Calculated properties

PtSnS₂ [P1]
functional: r2SCAN+rVV10
calculated energy gap: 0.1 eV

BeAs₂O₆ [P-31m]
functional: HSE06 hybrid DFT
calculated energy gap: 5.0 eV

MgHg₂CoTe₄ [I-42m]
functional: r2SCAN+rVV10
calculated energy gap: 0.8 eV

La₃AuO₆ [P2₁/c]
functional: HSE06 hybrid DFT
calculated energy gap: 3.6 eV

Bi₂PtO₆ [P4₂/mnm]
functional: r2SCAN+rVV10
calculated energy gap: 0.0 eV

Al₃O₄(OH) [C2]
functional: HSE06 hybrid DFT
calculated energy gap: 8.0 eV

LiMn₂Pd₃ [P2/m]
functional: r2SCAN meta-GGA
calculated energy gap: 0.0 eV

Zr₃TaRu₄B₈ [Pm]
functional: r2SCAN meta-GGA
calculated energy gap: 0.0 eV

NaCaBiO₄ [P4₁22]
functional: DD-r2SCANH with spin-orbit coupling
calculated energy gap: 4.3 eV

ErRuO₄ [P-1]
functional: HSE06 hybrid DFT
remark: 4f levels left out
calculated energy gap: 1.9 eV

SrZnNiO₃ [Pmc2₁]
functional: r2SCAN+U
calculated energy gap: 1.7 eV

MnPdGe₂ [P2₁/m]
functional: r2SCAN meta-GGA
calculated energy gap: 0.0 eV